Simulation summary

Calculations on bare InP(110) following hydrogen adsorption, 8.2 × 10¹⁴ cm⁻² H added (1.47 nm^2 surface supercell) with r2SCAN+rVV10 (remark: from a provisional projection) yield a ⟨ICOHP⟩ of intact P–In back bonds, before modification, surface P sites taking up 1 added H of -4.80 eV and an average P-In back-bond ICOHP after surface modification (unbroken bonds, surface P with 1 added H) of -4.36 eV.